[r2SCAN+rVV10] Pt2IrTe6 [C2/m]: DOS(E_F) (with SOC) = 0.26 per eV per atom
[r²SCAN] AlZnAu [No. 70]: DOS(E_F) (with SOC) = 0.31 per eV per atom
[r²SCAN] SnZrHfC [No. 164]: DOS(E_F) (with SOC) = 0.39 per eV per atom
[r²SCAN] AuPt4Ca [No. 216]: DOS(E_F) (with SOC) = 0.74 per eV per atom
[r²SCAN] Sn2Pt2BaLi [No. 164]: DOS(E_F) (with SOC) = 0.52 per eV per atom
[r²SCAN] Ta2Ti4Ge3C3 [No. 15]: DOS(E_F) (with SOC) = 0.39 per eV per atom
[r²SCAN] Eu2Au3In4 [P-62m]: DOS(E_F) (with SOC) = 0.74 per eV per atom
[r²SCAN] AuYLa [No. 38]: DOS(E_F) (with SOC) = 0.78 per eV per atom
[r²SCAN] PtPd3Fe2 [No. 63]: DOS(E_F) (with SOC) = 0.49 per eV per atom
[r²SCAN] BaPt2In2 [C2/c]: DOS(E_F) (with SOC) = 0.51 per eV per atom
[r²SCAN] Ir2Al8Si [C2/m]: DOS(E_F) (with SOC) = 0.21 per eV per atom, SOC-corrected cohesive energy = 4.68 eV atom⁻¹
[r²SCAN] Zn2Ni3Sb [No. 164]: DOS(E_F) (with SOC) = 0.44 per eV per atom
[r2SCAN+rVV10] SnZr4Se8 [No. 166]: DOS(E_F) (with SOC) = 0.39 per eV per atom
[r²SCAN] TlPtH4 [No. 15]: DOS(E_F) (with SOC) = 0.04 per eV per atom
[r²SCAN] MnTaSi [No. 62]: DOS(E_F) (with SOC) = 0.25 per eV per atom, SOC-corrected cohesive energy = 5.71 eV atom⁻¹
[r²SCAN] NbPt5 [Cmmm]: DOS(E_F) (with SOC) = 0.74 per eV per atom, SOC-corrected cohesive energy = 5.85 eV atom⁻¹
[r²SCAN] Ti4Mo2Au3C3 [C2/c]: DOS(E_F) (with SOC) = 0.45 per eV per atom
[r²SCAN] Fe6ZrHf5 [No. 65]: DOS(E_F) (with SOC) = 0.34 per eV per atom, SOC-corrected cohesive energy = 5.40 eV atom⁻¹
[r²SCAN] ordered LiCdSb0.5P0.5 [No. 160]: DOS(E_F) (with SOC) = 0.001 per eV per atom
[r²SCAN] SnGa7In12 [No. 148]: DOS(E_F) (with SOC) = 0.44 per eV per atom
[r²SCAN] Pt5VP [No. 123]: DOS(E_F) (with SOC) = 0.45 per eV per atom, SOC-corrected cohesive energy = 5.31 eV atom⁻¹
[r²SCAN] InAu3Sc2 [No. 164]: DOS(E_F) (with SOC) = 0.53 per eV per atom
[r²SCAN] Mo2Pt [I41/amd]: DOS(E_F) (with SOC) = 0.88 per eV per atom
[r²SCAN] YIr2Al2 [P4/nmm]: DOS(E_F) (with SOC) = 0.44 per eV per atom, SOC-corrected cohesive energy = 5.78 eV atom⁻¹
[r2SCAN+rVV10] BiSn2Ba [No. 63]: DOS(E_F) (with SOC) = 0.35 per eV per atom
[r²SCAN] Sc11Os4 [Fm-3m]: DOS(E_F) (with SOC) = 0.57 per eV per atom, SOC-corrected cohesive energy = 5.41 eV atom⁻¹
[r2SCAN+rVV10] Bi2La2Ba2P [No. 139]: DOS(E_F) (with SOC) = 0.65 per eV per atom
[r²SCAN] PtPdLaSb2 [No. 129]: DOS(E_F) (with SOC) = 0.28 per eV per atom
[r²SCAN] Sn2CuBa [No. 63]: DOS(E_F) (with SOC) = 0.44 per eV per atom
[r²SCAN] Rh6Ta2B [No. 225]: DOS(E_F) (with SOC) = 0.54 per eV per atom, SOC-corrected cohesive energy = 6.49 eV atom⁻¹
[r²SCAN] HfZr9Sn2 [P4/mmm]: DOS(E_F) (with SOC) = 1.08 per eV per atom
[r²SCAN] Sc3Au2Ga4 [C2/m]: DOS(E_F) (with SOC) = 0.41 per eV per atom